Simulation summary

We ran DD-r2SCAN on Mg on Ga's site next to a vacancy of Ga in wurtzite GaN [P63mc] (net spin 1 μB at charge +1 and 0 μB at charge 0) and found that its donor level (0/+1) above Ev is 1.36 eV and its donor ionization energy (0/+1) is 2.34 eV.
When a vacuum-separated HfO2 (111) slab containing 5 cation planes and constructed from the nonpolar orthorhombic structure (space group Pbcn) (indexed on a 4.9 × 5.7 × 5.2 Å cell, with 1 HF taken up on each face per 48 Å² cell) is calculated with r2SCAN+rVV10 (remark: not checked against measurements; the bare film is only metastable; it may have no barrier to the lower form; only metastable), the energy of adsorption on the initially bare film, per HF (negative when energetically favoured) is -2.724 eV.
When a surface O atom (bonded to Si, and to Mo of the adsorbate; 0.4 Å below the adsorbate-free surface's top heavy atom) beside the adsorbed product of the step O-Mo(NtBu)2(NMe2)* + H2S → O-Mo(NtBu)2(SH)* + HNMe2 (earlier: Mo(NtBu)2(NMe2)2 binds at O-H and loses NMe2 as HNMe2) on SiO2(101) (α-cristobalite, single SiOH: 4.9 nm⁻²) (coverage 0.61 per nm²) is calculated with r2SCAN ΔSCF on r2SCAN+rVV10 geometries (remark: its lab check passed, but had no case like this; the product may have lower forms), the O 1s core-level binding energy (CLBE, from the surface's pre-adsorption vacuum level, aligned to one measured peak) is 536.76 eV, the oxygen 1s core-electron binding energy shift (ΔCEBE) from the same level in the substrate is -1.21 eV, the O 1s XPS shift due to initial-state effects, measured from the substrate's own peak is -0.21 eV and the final-state (screening) contribution to the O 1s binding energy shift from the substrate line is -1.00 eV.
We ran DFT (r2SCAN) on an In atom (bonded to 6 O; 3.79 Å from the defect) at interstitial H (charge +1; as a hydroxyl; nearest metals Zn at 2.5 Å, In at 2.7 Å, Zn at 3.0 Å, Zn at 3.1 Å and Ga at 3.4 Å) in low-density a-InGaZnO4 (ρ = 5.24 g/cm³) (remark: such values missed their lab check, which had only other elements; a learned potential made the glass; includes a lasting rearrangement of the glass) and found that its QCC C_Q for In-115 is -108 MHz and its electric field gradient asymmetry parameter is 0.78.
We ran PBEsol ΔSCF on r2SCAN+rVV10 geometries on a Hf atom (in a molecule with no bond to the surface; bonded to 4 O) of intact adsorbed Hf(OMe)4 on Ru(0001) surface with a monolayer of hydrogen adsorbed at fcc hollow sites (coverage 0.99 per nm²) (remark: its lab check passed, but had no case like this; its calibration, in a metal, may not carry over; the hole is probably overscreened in this small cell; less sure for a transition metal in a compound) and found that its Hf 4f7/2 binding energy (referenced to the Fermi level, calibrated to one measured line) is 15.78 eV.
When the elementary step AlCl3* → AlCl2* + Cl* on the Al termination of Al3Ta(110) at 7.2 nm⁻² Br precoverage (1.4 nm² cell) is calculated with r2SCAN+rVV10//rev-vdW-DF2 (remark: the same calculation in rev-vdW-DF2 missed its lab check on clean surfaces' barriers; the layer has a lower arrangement that the search missed; the surface itself rearranges; may include a further rebuilding of the surface; it binds differently on the clean surface), the transition-state energy relative to that on the clean surface, both referenced to the gas phase is 1.47 eV.
When CH3O on C6H6/Mo(321) at a precoverage of 1.2 C6H6/nm² (1.67 nm² cell) is calculated with rev-vdW-DF2 (remark: this method missed its lab check on clean surfaces), the ΔE_form with CH4, H2O and H2 gases as the energy reference is -0.81 eV.
We ran DD-PBE0 on HSE06 geometries on a zinc substitutional on silicon in zinc-blende SiC (3C polytype, charge 0, spin 1, about C3v symmetry, nucleus: Si with 4 C at 1.87 to 1.90 Å, 1.87 Å from the atom with the most spin, mean of 6 alike) (remark: the isotropic part lacks core polarization) and found that its ²⁹Si a_iso is 8.53 MHz and its axial component b of the ²⁹Si hyperfine tensor (A∥ = a + 2b) is -0.77 MHz.
We ran DFT (r2SCAN) on an H-occupied O vacancy in amorphous In-Sn oxide with In:Sn = 9:1 (charge +1, as a hydroxyl whose O is bonded to Sn at 2.14 Å, In at 2.21 Å, In at 2.61 Å, with the next O 2.72 Å from H) (remark: a learned potential made the glass; this method's wavenumbers just missed their lab check) and found that its O-H stretching mode frequency (harmonic) is 3444 1/cm, its O–H distance is 0.976 Å and its q_Bader(H) is 0.52 e.
When the reaction CHCCCHCHO* + O* → CHCCCHCO* + OH* on the Ir(100) surface is calculated with harmonic transition-state theory on rev-vdW-DF2 (remark: this method missed its lab check on barriers; a lower minimum than the products' lies just after the saddle), the log10 kb (s⁻¹ per site, unit coverages) at 300 °C is 0.6.
When gaseous Co(CO)2(NO)(NMe3)⁺ (doublet, cation of: dicarbonyl(nitrosyl)(trimethylamine)cobalt) is calculated with ωB97X-D3(BJ), the Co partial atomic charge (Hirshfeld) is 0.18 e, the minimum Hirshfeld charge on a single CO ligand is 0.15 e, the highest q_Hirshfeld among the carbonyl ligands is 0.16 e, the Hirshfeld population charge on the nitrosyl ligand is 0.12 e, the sum of Hirshfeld atomic charges over the trimethylamine ligand is 0.38 e and the Hirshfeld spin population on the Co atom is 1.75.
We ran rev-vdW-DF2 on the band of the Si-O stretch of OH bonded to Si (2 modes per cell) at the reacting site before the step O-H* + O-MoO2Cl* → (O)2MoO2* + HCl (earlier: MoO2Cl2 binds at O-H and loses Cl as HCl) on Si(100)-2×1 saturated with one OH and one H per dimer (OH groups aligned on one side of the row) (1.2 nm² cell) and found that its avg. bond length (stretching bonds) is 1.675 Å.
We ran harmonic transition-state theory on r2SCAN+rVV10//rev-vdW-DF2 on the reaction Rh(C2H4)2(acac)* → Rh(C2H4)2* + acac* on Rh(211) precovered with 7.9 NH per nm² (1.78 nm² cell, acac: acetylacetonate) (remark: the same calculation in rev-vdW-DF2 missed its lab check on clean surfaces' barriers; the slab's lower magnetic state isn't used; may be too fast, as any rise to the separated fragments isn't counted) and found that its decadic logarithm of the forward rate coefficient in s⁻¹ at 200 °C is -7.1, its decadic logarithm of the forward rate coefficient in s⁻¹ at 300 °C is -3.6, its decadic logarithm of the forward rate coefficient in s⁻¹ at 400 °C is -1.1 and its decadic logarithm of the reactive sticking coefficient at 300 °C in the absence of blocking by the layer is -8.6.
When CF3C(O)CC(CF)O* → CC(O)CC(CF3)O* + F* on Al/Cu-terminated θ-CuAl2(101) is calculated with rev-vdW-DF2, the dTS(C-F), breaking bond is 1.76 Å, the TS imaginary mode frequency with a frozen slab (absolute value) is 264 1/cm, the transition-state net Bader charge of the adsorbate is -3.32 e and the ΔZPE‡ (forward) is -0.06 eV.
When the etch step (*N)2(*NH)SiF + HF(g) → (*N)2SiF2···*NH2 (HF adding across the Si-N back bond (to *NH), with a neighbouring group of the surface as the proton's relay) on β-Si3N4 (0001) slab with 6.0 surface NH2 and 6.0 surface NH per square nanometer (1.50 nm² cell) is calculated with ωB97M-V//r2SCAN+rVV10 (remark: not checked against measurements; other bonds change too), the reaction energy ΔEr from the isolated reactants to the product is 0.21 eV.
We ran r2SCAN on HSE06 geometries on a magnesium-vacancy complex (Mg_C–v_C) in cubic diamond (C) (charge -3, spin 1/2, about Ci symmetry, nucleus: C with 4 C at 1.53 to 1.55 Å, 4.45 Å from the atom with the most spin, mean of 2 alike) and found that its Voronoi spin population of the atom is 0.010 electrons.